First-principles data

Calculations on fcc Al(111) under a thin melt-quenched Ta layer (layer of 29 atoms per nm², mean of 2 samples, 111 Å² surface cell) with r2SCAN meta-GGA (remark: a learned potential made the layer) yield an avg. Al-Ta bond length, deposit–substrate of 2.87 angstrom.